First-principles data

Se diffusion along the Σ5 (210)[001] symmetric tilt grain boundary in fcc Ag; r2SCAN meta-GGA (remark: this method missed its lab check; may depend on the cell's width); segregation energy relative to the most stable site in bulk Ag (negative = favourable): -0.46 eV